Computed values

Compound	Symmetry	System	Functional	Average volume per atom [Å³/atom]
C1 Fe2 Si2 Y2	C2/m	at 3 GPa	PET-OMat-S (machine-learned potential)	15.0